We ran DFT-LDA on Rb2InLuS4 (P2/m) (in the Rb2InScS4 lattice) and found that its calculated E_g (direct) is 1.385 eV.

When K3Al2GaSb3H3 (Cm) is calculated with DFT (r2SCAN), the average electronic part of the relative permittivity is 6.548 and the directionally averaged long-wavelength refractive index is 2.559.

When La2GaTe (P4/mmm) is calculated with DFT-LDA, the average DOS within approximately ±0.2 eV of the Fermi level is 0.755 states/eV per atom and the ⟨v_F⟩ is 3.283 10⁵ m/s.

When CrNb2CN2 (Immm) (+3% biaxial (010) strain at constant perpendicular cell length) is calculated with DFT (PBEsol), the total magnetic moment per atom is 0.0 μB per atom.

When TiSiC2 (R3m) is calculated with PET-OMat-S (machine-learned potential), the volume is 12 Å^3/atom.

When Cd2Zn2SSe3 (P3m1) is calculated with r²SCAN+D3(BJ), the static dielectric constant is 9.

We ran r²SCAN+SOC on Cu2Ga2SeTe3 (C2) and found that its calculated E_g (direct) is 0.514 eV.

We ran DFT (PBEsol) on CoBi2O6 (P-31m) and found that its E_f is -0.7 eV per atom.

When Cu7Si (Fm-3m) (-1% [110] uniaxial strain) is calculated with PET-OMAD-S (machine-learned potential), the volume is 11 Å^3/atom.

We ran r²SCAN+D3(BJ) on Sr3SSe2 (P-3m1) and found that its static dielectric constant is 10.

When Sc2Zn3Ge (R-3m) is calculated with DFT (r2SCAN), the volumetric mass density is 5.946 g/cm³, the mean nearest-neighbour (NN) spacing is 2.716 Å, the a is 5.090 Å, the unit-cell parameter c is 13.39 Å and the Zn-site bond length averaged over the 6 nearest neighbours is 2.587 Å.

We ran PET-MAD-S 1.6+D3(BJ) (machine-learned potential) on SrPdF6 (R-3) and found that its E_f is -2.6 eV per atom.

We ran hybrid DFT (HSE06) on Ta4As5P3 (P1) and found that its volume is 17 Å^3/atom.

When Rb2K2Sr3CaP4 (Fmm2) is calculated with DFT (PBEsol), the lowest ω_opt(Γ) (< 0 if imaginary) is 28.77 cm^-1.

We ran r²SCAN+D3(BJ)-ATM on SnGe2SiO8 (P-4) and found that its calculated bandgap energy is 4.0 eV.

When Mg2Hg4Se5Te (P3m1) is calculated with r²SCAN+SOC, the calculated bandgap energy is 0.0 eV.

When Hf3WCN3 (Amm2) is calculated with MACE-MPA-0 (machine-learned potential), the lowest ω_opt(Γ) (< 0 if imaginary) is 48.38 cm^-1.

We ran DFT-LDA on YTi3Al8 (R3m) and found that its calculated bandgap energy is 0.0 eV.

We ran r²SCAN+SOC on Sr2Pt2InSi (P4mm) and found that its E_f is -0.7 eV per atom.

We ran DFT (r2SCAN) on Al3PAs2 (P3m1) and found that its a is 3.965 Å, its unit-cell parameter c is 9.713 Å, its volumetric mass density is 3.287 g/cm³, its mean nearest-neighbour (NN) spacing is 2.412 Å, its shortest bond length from As to its first coordination sphere is 2.439 Å and its maximum first-shell bond length around arsenic is 2.456 Å.

When CsAcS2 (P6_3/mmc) is calculated with SevenNet-l3i5+D3(BJ) (machine-learned potential), the lowest ω_opt(Γ) (< 0 if imaginary) is 29.97 cm^-1.

We ran DFT (PBEsol) on Sc2CSb (P6_3/mmc) (in the Ti2CSb lattice) (remark: without LO-TO splitting) and found that its maximum zone-center phonon frequency (no LO-TO splitting) is 628 cm^-1.

We ran DFT (PBEsol) on Rb2AgAlCl6 (Fm-3m) and found that its calculated bandgap energy is 2.0 eV.

We ran MACE-MPA-0 (machine-learned potential) on Co2PdSn4 (R-3m) (+2.25% biaxial (0001) strain at constant perpendicular cell length) (remark: without LO-TO splitting) and found that its maximum zone-center phonon frequency (no LO-TO splitting) is 180 cm^-1.

When Ti4RuAlN2 (P-6m2) is calculated with PET-MAD-S 1.6 (machine-learned potential), the Hill shear modulus is 99.85 GPa, the Young's modulus (Voigt–Reuss–Hill average) is 251.6 GPa, the C11 is 332.4 GPa, the C12 is 73.92 GPa, the C13 is 102.9 GPa and the C33 is 349.3 GPa.

When MgSc3Co2 (P4/mmm) is calculated with HISS, the calculated bandgap energy is 0.0 eV.

We ran PBEsol+U on Fr2MoOI5 (I4mm) (-4.5% [110] uniaxial strain) (remark: not the ground state) and found that its maximum site-projected spin moment is 1.045 Bohr magnetons.

We ran hybrid DFT (HSE06) on ScRhCuSi (F-43m) (in the ScRhCuAl lattice) and found that its average DOS within approximately ±0.2 eV of the Fermi level is 0.427 states/eV per atom and its ⟨v_F⟩ is 5.540 10⁵ m/s.

When Au2TlBiCl6 (R-3) is calculated with hybrid DFT (HSE06), the calculated bandgap energy is 3.3 eV.

When chalcopyrite-type CuPN2 is calculated with DFT (PBEsol), the hole effective mass m_h* harmonically averaged over directions is 1.742 m0, the Hill shear modulus is 104.4 GPa, the Young's modulus (Voigt–Reuss–Hill average) is 271.3 GPa, the C11 is 312.9 GPa and the C12 is 165.1 GPa.

When C2F6S (P21/m) (at 3 GPa) is calculated with HSE06+D3(BJ), the lowest ω_opt(Γ) (< 0 if imaginary) is 33.70 cm^-1.

When MgTi3N (Pm-3m) is calculated with DFT (r2SCAN), the a is 4.178 Å, the volumetric mass density is 4.141 g/cm³ and the mean nearest-neighbour (NN) spacing is 2.262 Å.